{"compound": "IrZnCa2O6", "space_group": "#14", "method": "r2SCAN", "magnetic moment [μB per atom]": 0.0}
{"compound": "Sr5PtC2S2", "space_group": "Pmmm", "method": "r2SCAN", "magnetic moment [μB per atom]": 0.0}